Ru3TaSc2 in Cmmm, (110) facet, terminated by a half layer of Sc over Ru and Ta by r²SCAN -> work function 3.69 eV
LiSmGe in P-62m, (10-10) surface, ending in Li over Ge by r²SCAN -> work function 3.13 eV
V3Ga2MgO8 in C2/m, (110) facet, terminated by V over Ga by r²SCAN -> work function 4.11 eV
BaCuS3 in P21, (010) surface, ending in BaCuS over S by r2SCAN+rVV10 -> work function 4.05 eV